Calculated properties

| crystal | functional | remark | mean conduction-band effective mass [m_e] |
|---|---|---|---|
| amorphous Sn_1Zn_2O_x | HSE06 hybrid DFT | a learned potential made the glass; not checked against measurements | 0.255 |